Simulation summary

| Compound | Case | Theory | Remark | Result |
|---|---|---|---|---|
| initially bare NiAl(110), after adsorbing 1.1 Cl per nm² | 0.92 nm² cell | r2SCAN+rVV10 | - | mean Bader charge (added Cl bonded to 1 Al and 2 Ni) -0.73 e; mean Cl-Ni bond length (added Cl bonded to 1 Al and 2 Ni) 2.442 Å; mean Cl-Al bond length (added Cl bonded to 1 Al and 2 Ni) 2.317 Å |
| restructured amorphous Si₃N₄ surface bearing NH₂ and NH following uptake of 5.2 HCl per nm² | in-plane supercell area: 1.16 nm2 | r2SCAN+rVV10 | a rebuilt layer, which a real surface needn't reach; one patch of a glass that a learned potential made | mean Bader charge (added Cl bonded to 1 Si) -0.80 e; mean Cl-Si bond length (added Cl bonded to 1 Si) 2.095 Å |
| monolayer MoS₂ with 11.5 S per nm² replaced by F | in-plane supercell area: 1.40 nm2 | r2SCAN+rVV10 | - | mean Bader charge (added F bonded to 3 Mo) -0.74 e; mean F-Mo bond length (added F bonded to 3 Mo) 2.247 Å |
| initially unpassivated rhodium (100) surface with oxygen adsorbed to an areal density of 20.9 atoms/nm² | in-plane supercell area: 1.15 nm2 | r2SCAN+rVV10 | a rebuilt layer, which a real surface needn't reach; its electronic state is in doubt; r2SCAN+rVV10's magnetism here may be an artefact; this coverage is unstable against its neighbours, or a lower structure was missed | mean Bader charge (added O bonded to 3 Rh) -0.78 e; mean O-Rh bond length (added O bonded to 3 Rh) 1.967 Å |
| Si(110) with a full top-site H termination (one H per top Si atom) after adsorbing 1.6 HF per nm² | in-plane supercell area: 1.25 nm2 | r2SCAN+rVV10 | a rebuilt layer, which a real surface needn't reach | mean Bader charge (added H bonded to 1 Si) -0.66 e; mean H-Si bond length (added H bonded to 1 Si) 1.483 Å |
| hydroxylated (0001) face of hexagonal-phase La₂O₃ in a rearranged configuration with OH, after exchanging 5.0 OH per square nanometer for chlorine | in-plane supercell area: 1.20 nm2 | r2SCAN+rVV10 | a rebuilt layer, which a real surface needn't reach | mean Bader charge (added Cl bonded to 3 La) -0.76 e; mean Cl-La bond length (added Cl bonded to 3 La) 2.995 Å |
| rearranged OH-bearing amorphous InGaZnO₄ slab with 5.2 F atoms per nm² in place of OH | in-plane supercell area: 1.16 nm2 | r2SCAN+rVV10 | one patch of a glass that a learned potential made | mean Bader charge (added F bonded to 1 Ga and 1 In) -0.75 e; mean F-In bond length (added F bonded to 1 Ga and 1 In) 2.148 Å; mean F-Ga bond length (added F bonded to 1 Ga and 1 In) 1.891 Å |
| initially bare Ge(100), with buckled dimers (p(2×2)), after adsorbing 7.8 Br per nm² | 1.28 nm² cell | r2SCAN+rVV10 | a rebuilt layer, which a real surface needn't reach | mean Bader charge (added Br bonded to 1 Ge) -0.43 e; mean Br-Ge bond length (added Br bonded to 1 Ge) 2.318 Å |